Simulation summary

DFT (r2SCAN) gives La3CoZn (space group C2/m) a minimum La–Co interatomic distance of 2.43 Å and a shortest Zn–Zn distance of 2.50 Å.